Simulation summary

| Formula | System | Theory | Remark | Lower bound on log10 of the TiN(100):SiO2 uptake-rate ratio at 150 °C | Lower bound on log10 of the TiN(100):SiO2 uptake-rate ratio at 250 °C | Lower bound on log10 of the TiN(100):SiO2 uptake-rate ratio at 350 °C | Upper limit of log10 of the uptake rate on TiN(100) over that on SiO2 at 150 °C | Upper limit of log10 of the uptake rate on TiN(100) over that on SiO2 at 250 °C | Upper limit of log10 of the uptake rate on TiN(100) over that on SiO2 at 350 °C |
|---|---|---|---|---|---|---|---|---|---|
| bare TiN(100) versus amorphous SiO2 with 4.1 OH per nm² | initial uptake of bis(cyclopentadienyl)ruthenium after the inhibitor butanethiol (100 Pa; a layer with a one-molecule gap in each cell wherever it stays), precursor at 10 Pa | transition-state theory on optB88-vdW//r2SCAN+rVV10 (no better than guessing on published processes) | r2SCAN+rVV10 missed its lab check on sticking probabilities; first steps on ideal surfaces, not a film's selectivity; one patch of a glass that a learned potential made; the limits are for a further step that takes 1 s or no time; the slab has a lower form; this approach missed its lab check on selectivity; uptake on TiN(100) may be too low | -29.6 | -26.2 | -22.6 | -26.9 | -22.6 | -19.6 |